Computed values

KBiVCl6 (P-31c); r2SCAN+U+rVV10; per-atom electron population of the occupied K(3p) states: 6.0; K 3p-band center vs. VBM (occupied states): -13.27 eV; per-atom electron population of the occupied Bi(6s) states: 2.0; Bi 6s-band center vs. VBM (occupied states): -10.51 eV; per-atom electron population of the occupied Bi(6p) states: 1.8; per-atom electron population of the occupied V(3d) states: 3.6
PtY₅Zn₄ (P4/mmm); DFT-r2SCAN; per-atom electron population of the occupied Y(4d) states: 2.4; mean energy of the filled yttrium 4d states measured from the Fermi level: -1.97 eV; per-atom electron population of the occupied Pt(5d) states: 9.0; mean energy of the filled platinum 5d states measured from the Fermi level: -3.47 eV; per-atom electron population of the occupied Zn(3d) states: 9.9; mean energy of the filled zinc 3d states measured from the Fermi level: -7.22 eV
InLa₃Sn₄ (Fmm2); DFT-r2SCAN; per-atom electron population of the occupied In(5p) states: 1.9; mean energy of the filled indium 5p states measured from the Fermi level: -2.67 eV; per-atom electron population of the occupied Sn(5s) states: 1.4; mean energy of the filled tin 5s states measured from the Fermi level: -7.30 eV; per-atom electron population of the occupied Sn(5p) states: 2.6; mean energy of the filled tin 5p states measured from the Fermi level: -2.33 eV
CuHfInSe₃ (Cmcm); DFT-r2SCAN; per-atom electron population of the occupied Se(4p) states: 4.6; Se 4p-band center vs. VBM (occupied states): -3.39 eV
Sr2GaRuO6 (Fm-3m); DFT-r2SCAN; per-atom electron population of the occupied O(2p) states: 5.1; O 2p-band center vs. VBM (occupied states): -3.01 eV
Ba₂InSn₈ (P-1); DFT-r2SCAN; per-atom electron population of the occupied Ba(5p) states: 6.0; mean energy of the filled barium 5p states measured from the Fermi level: -14.04 eV; per-atom electron population of the occupied In(5s) states: 1.3; mean energy of the filled indium 5s states measured from the Fermi level: -5.23 eV; per-atom electron population of the occupied In(5p) states: 2.0; mean energy of the filled indium 5p states measured from the Fermi level: -3.32 eV
C8H16N2NiS2 (C2/c); r2SCAN+rVV10; per-atom electron population of the occupied N(2p) states: 3.1; N 2p-band center vs. VBM (occupied states): -6.38 eV; per-atom electron population of the occupied H(1s) states: 0.7; H 1s-band center vs. VBM (occupied states): -6.50 eV; per-atom electron population of the occupied Ni(3d) states: 8.7; Ni 3d-band center vs. VBM (occupied states): -1.18 eV
TmB2C2 (P4/mbm); DFT-r2SCAN; per-atom electron population of the occupied Tm(5d) states: 1.8; per-atom electron population of the occupied B(2p) states: 2.3; per-atom electron population of the occupied C(2p) states: 3.4; mean energy of the filled carbon 2p states measured from the Fermi level: -5.77 eV
Ba2Rh3InSn4 (P-4m2); DFT-r2SCAN; per-atom electron population of the occupied In(5p) states: 2.3; mean energy of the filled indium 5p states measured from the Fermi level: -3.52 eV; per-atom electron population of the occupied Sn(5s) states: 1.4; mean energy of the filled tin 5s states measured from the Fermi level: -7.47 eV; per-atom electron population of the occupied Sn(5p) states: 2.8; mean energy of the filled tin 5p states measured from the Fermi level: -2.68 eV
C11H18N2O2 (P-1); r2SCAN+rVV10; per-atom electron population of the occupied N(2p) states: 3.9; N 2p-band center vs. VBM (occupied states): -4.96 eV
BaSi₂Zn (Pnma); DFT-r2SCAN; per-atom electron population of the occupied Ba(5p) states: 6.0; mean energy of the filled barium 5p states measured from the Fermi level: -13.59 eV; per-atom electron population of the occupied Zn(3d) states: 10; mean energy of the filled zinc 3d states measured from the Fermi level: -7.78 eV; per-atom electron population of the occupied Si(3p) states: 3.5; mean energy of the filled silicon 3p states measured from the Fermi level: -3.23 eV
CaCeS₄Tl₂ (P2/m); r2SCAN+rVV10; per-atom electron population of the occupied Tl(6s) states: 1.9; Tl 6s-band center vs. VBM (occupied states): -4.26 eV; per-atom electron population of the occupied Tl(6p) states: 0.9; per-atom electron population of the occupied Ce(5d) states: 2.1; per-atom electron population of the occupied Ce(4f) states: 1.0; Ce 4f-band center vs. VBM (occupied states): -1.35 eV
Cu₈O₃P₈Y₆ (C222); DFT-r2SCAN; per-atom electron population of the occupied Y(4d) states: 1.8; mean energy of the filled yttrium 4d states measured from the Fermi level: -4.05 eV; per-atom electron population of the occupied Cu(3d) states: 9.7; mean energy of the filled copper 3d states measured from the Fermi level: -3.90 eV; per-atom electron population of the occupied P(3p) states: 4.0; mean energy of the filled phosphorus 3p states measured from the Fermi level: -4.35 eV
Al₂EuPdPt (P4/nmm); DFT-r2SCAN; per-atom electron population of the occupied Pt(5d) states: 9.0; mean energy of the filled platinum 5d states measured from the Fermi level: -3.89 eV; per-atom electron population of the occupied Al(3p) states: 2.0; mean energy of the filled aluminum 3p states measured from the Fermi level: -3.19 eV
Li₂NpTe₄Tl₂ (C2/m); r2SCAN+rVV10; per-atom electron population of the occupied Te(5s) states: 1.7; Te 5s-band center vs. VBM (occupied states): -9.96 eV; per-atom electron population of the occupied Te(5p) states: 4.5; Te 5p-band center vs. VBM (occupied states): -1.42 eV
Ir₂RuW (Cmcm); DFT-r2SCAN; per-atom electron population of the occupied W(5d) states: 4.8; mean energy of the filled tungsten 5d states measured from the Fermi level: -3.66 eV; per-atom electron population of the occupied Ru(4d) states: 7.2; mean energy of the filled ruthenium 4d states measured from the Fermi level: -3.27 eV; per-atom electron population of the occupied Ir(5d) states: 7.8; mean energy of the filled iridium 5d states measured from the Fermi level: -3.96 eV